Cd knock-out event in GaP at +2% lattice strain; VASP (LDA); threshold displacement energy (TDE) 8.52 eV; Frenkel defect energy 4.46 eV; return barrier E_b 0.216 eV; defect-pair relaxation volume -2.10 Å^3
Tl knock-out event in GaSb at +1% lattice strain; PBEsol Born-Oppenheimer dynamics; threshold displacement energy (TDE) 6.13 eV
Hg knock-out event in AlAs at −2% lattice strain; VASP (LDA); threshold displacement energy (TDE) 9.23 eV; return barrier E_b 0.223 eV; defect-pair relaxation volume -10.3 Å^3
Tl knock-out event in GaAs at −1.5% lattice strain; VASP (LDA); threshold displacement energy (TDE) 12.9 eV; knock-on threshold electron energy 708 keV; Frenkel defect energy 5.04 eV; defect-pair relaxation volume -5.92 Å^3
Zn knock-out event in GaP at +1.5% lattice strain; VASP (LDA); threshold displacement energy (TDE) 6.45 eV; knock-on threshold electron energy 165 keV; Frenkel defect energy 4.20 eV; return barrier E_b 0.241 eV
In primary knock-on atom in AlAs; PBEsol Born-Oppenheimer dynamics; threshold displacement energy (TDE) 8.95 eV
Sn knock-out event in GaAs at −1.5% lattice strain; VASP (LDA); threshold displacement energy (TDE) 13.1 eV; knock-on threshold electron energy 483 keV; Frenkel defect energy 5.27 eV; defect-pair relaxation volume -4.16 Å^3
Tl primary knock-on atom in AlAs; VASP (LDA); threshold displacement energy (TDE) 11.8 eV; return barrier E_b 0.199 eV